Simulation summary

gaseous BMe2(dmp) (name: (3-dimethylaminopropyl)dimethylborane) was studied in ωB97X-D3(BJ), where its maximum C–B–N valence angle equals 110 °.